First-principles data

Ag2CaSe4Si in No. 23, Li on the Ca site (Li_Ca), growth conditions most conducive to defect formation by r2SCAN+rVV10 with HSE06 band edges (remark: Its formation energy is below zero at every Fermi level, so either the crystal takes up this defect in bulk, or a competing phase that would limit it isn't listed) => formation energy with Fermi level in mid gap -0.96 eV